ordered Ge0.75Si0.25 (space group P-6m2, #187), uniaxially strained by +2% along [0001] by LDA -> E_strain 4.457 meV per atom, uniaxial stress (tension positive) 3.243 GPa
KTi2CP (space group P4mm, #99), biaxially strained by -2.25% in the (110) plane by LDA -> E_strain 8.530 meV per atom, average in-plane stress (tensile positive) -2.985 GPa
MnFePd6 (space group Fm-3m), +3% biaxial strain in the (001) plane by CHGNet 0.3.0 (machine-learned potential) -> E_strain 5.295 meV per atom, average in-plane stress (tensile positive) 1.716 GPa
ordered Ge0.2Si0.8 (space group R3m, #160), uniaxially strained by -0.75% along [11-20] by Tersoff (force field) -> E_strain 0.505 meV per atom, uniaxial stress (tension positive) -1.053 GPa